First-principles data

We ran r²SCAN on the (010) surface plane of hafnium niobium titanium carbide (Hf2NbTi2C5) (space group #44) (thickness t = 4.5 Å) and found that its work function is 3.3 eV.
We ran r²SCAN on the (010) surface plane of chromium palladium cobalt oxide (CrPd3Co2O6) (space group #12) (thickness t = 12.8 Å) and found that its work function is 4.7 eV.